Simulation summary

Task: estimate the DFT-r2SCAN result for UPH (P-6m2).
Answer: number of electrons in occupied 6d states per U atom 2.6, number of electrons in occupied 5f states per U atom 2.8, EF-referenced center of mass of the occupied U 5f partial DOS -1.02 eV, number of electrons in occupied 3p states per P atom 3.5, EF-referenced center of mass of the occupied P 3p partial DOS -2.32 eV and number of electrons in occupied 1s states per H atom 1.0

Task: estimate the DFT-r2SCAN result for La5Au3 (C2/m).
Answer: number of electrons in occupied 5d states per La atom 2.3, EF-referenced center of mass of the occupied La 5d partial DOS -1.61 eV, number of electrons in occupied 4f states per La atom 0.1, EF-referenced center of mass of the occupied La 4f partial DOS -1.63 eV, number of electrons in occupied 5d states per Au atom 9.5 and EF-referenced center of mass of the occupied Au 5d partial DOS -4.98 eV

Q: What does r2SCAN+rVV10 give for Ag2ZnCl5 (C2/c)?
A: The number of electrons in occupied 4d states per Ag atom is 9.7, the EF-referenced center of mass of the occupied Ag 4d partial DOS is -2.57 eV, the number of electrons in occupied 3d states per Zn atom is 10, the EF-referenced center of mass of the occupied Zn 3d partial DOS is -5.88 eV, the number of electrons in occupied 3p states per Cl atom is 5.6 and the EF-referenced center of mass of the occupied Cl 3p partial DOS is -2.54 eV.

Task: estimate the DFT-r2SCAN result for Gd3TaO7 (C222_1).
Answer: number of electrons in occupied 5d states per Gd atom 1.1, VBM-referenced center of mass of the occupied Gd 5d partial DOS -2.52 eV, number of electrons in occupied 4f states per Gd atom 7.1, VBM-referenced center of mass of the occupied Gd 4f partial DOS -2.29 eV, number of electrons in occupied 5d states per Ta atom 2.3 and VBM-referenced center of mass of the occupied Ta 5d partial DOS -3.99 eV

Task: estimate the DFT-r2SCAN result for YNi (Cmcm).
Answer: number of electrons in occupied 4d states per Y atom 2.1, EF-referenced center of mass of the occupied Y 4d partial DOS -2.00 eV, number of electrons in occupied 3d states per Ni atom 8.9 and EF-referenced center of mass of the occupied Ni 3d partial DOS -1.85 eV

Task: estimate the DFT-r2SCAN result for ScCoGe2 (Pbam).
Answer: number of electrons in occupied 3d states per Sc atom 2.0, EF-referenced center of mass of the occupied Sc 3d partial DOS -2.37 eV, number of electrons in occupied 3d states per Co atom 7.9, EF-referenced center of mass of the occupied Co 3d partial DOS -2.06 eV, number of electrons in occupied 4s states per Ge atom 1.4 and EF-referenced center of mass of the occupied Ge 4s partial DOS -8.97 eV

Q: What does DFT-r2SCAN give for ZrTiSnO6 (P4_2nm)?
A: The number of electrons in occupied 4d states per Zr atom is 1.7, the VBM-referenced center of mass of the occupied Zr 4d partial DOS is -3.44 eV, the number of electrons in occupied 3d states per Ti atom is 1.9, the VBM-referenced center of mass of the occupied Ti 3d partial DOS is -3.40 eV, the number of electrons in occupied 5s states per Sn atom is 0.6 and the VBM-referenced center of mass of the occupied Sn 5s partial DOS is -6.71 eV.

Q: What does DFT-r2SCAN give for TmCuSi (P6_3/mmc)?
A: The number of electrons in occupied 5d states per Tm atom is 2.2, the EF-referenced center of mass of the occupied Tm 5d partial DOS is -2.98 eV, the number of electrons in occupied 3d states per Cu atom is 9.7, the EF-referenced center of mass of the occupied Cu 3d partial DOS is -3.75 eV, the number of electrons in occupied 3p states per Si atom is 3.4 and the EF-referenced center of mass of the occupied Si 3p partial DOS is -2.84 eV.

Task: estimate the DFT-r2SCAN result for La4Rh7Sb6 (Im-3m).
Answer: number of electrons in occupied 5d states per La atom 2.2, EF-referenced center of mass of the occupied La 5d partial DOS -3.04 eV, number of electrons in occupied 4f states per La atom 0.2, EF-referenced center of mass of the occupied La 4f partial DOS -2.37 eV, number of electrons in occupied 4d states per Rh atom 8.4 and EF-referenced center of mass of the occupied Rh 4d partial DOS -2.57 eV

Q: What does r2SCAN+rVV10 give for C18H18Cl2F4N2Pd (P-1)?
A: The number of electrons in occupied 2p states per N atom is 3.6, the VBM-referenced center of mass of the occupied N 2p partial DOS is -5.30 eV, the number of electrons in occupied 1s states per H atom is 0.6, the VBM-referenced center of mass of the occupied H 1s partial DOS is -5.49 eV, the number of electrons in occupied 4d states per Pd atom is 8.7 and the VBM-referenced center of mass of the occupied Pd 4d partial DOS is -1.51 eV.

Q: What does DFT-r2SCAN give for La3Mo2N6 (I4/mmm)?
A: The number of electrons in occupied 5d states per La atom is 1.4, the EF-referenced center of mass of the occupied La 5d partial DOS is -3.89 eV, the number of electrons in occupied 4f states per La atom is 0.2, the EF-referenced center of mass of the occupied La 4f partial DOS is -2.80 eV, the number of electrons in occupied 4d states per Mo atom is 4.0 and the EF-referenced center of mass of the occupied Mo 4d partial DOS is -4.69 eV.

Q: What does r2SCAN+rVV10 give for MnH3C7O3 (P-1)?
A: The number of electrons in occupied 3d states per Mn atom is 5.9, the VBM-referenced center of mass of the occupied Mn 3d partial DOS is -1.51 eV, the number of electrons in occupied 1s states per H atom is 0.6, the VBM-referenced center of mass of the occupied H 1s partial DOS is -6.42 eV, the number of electrons in occupied 2p states per C atom is 2.5 and the VBM-referenced center of mass of the occupied C 2p partial DOS is -5.17 eV.

Task: estimate the r2SCAN+rVV10 result for AgS2O6F2 (P-1).
Answer: number of electrons in occupied 4d states per Ag atom 9.4, VBM-referenced center of mass of the occupied Ag 4d partial DOS -2.37 eV, number of electrons in occupied 3p states per S atom 1.3, VBM-referenced center of mass of the occupied S 3p partial DOS -6.65 eV, number of electrons in occupied 2p states per O atom 4.8 and VBM-referenced center of mass of the occupied O 2p partial DOS -3.38 eV

Q: What does DFT-r2SCAN give for Cu2TiSn (P63/mmc)?
A: The number of electrons in occupied 5p states per Sn atom is 3.4 and the EF-referenced center of mass of the occupied Sn 5p partial DOS is -3.96 eV.

Task: estimate the DFT-r2SCAN result for K2Cm2Ti3O10 (I4/mmm).
Answer: number of electrons in occupied 3p states per K atom 6.0, VBM-referenced center of mass of the occupied K 3p partial DOS -12.13 eV, per-atom curium 6d orbital population (occupied states) 1.1, center of gravity of occupied Cm 6d states relative to the valence band edge Ev -3.15 eV, per-atom curium 5f orbital population (occupied states) 7.1 and center of gravity of occupied Cm 5f states relative to the valence band edge Ev -1.45 eV

Task: estimate the DFT-r2SCAN result for PbSnTeO6 (P-31c).
Answer: number of electrons in occupied 2p states per O atom 5.0 and VBM-referenced center of mass of the occupied O 2p partial DOS -3.02 eV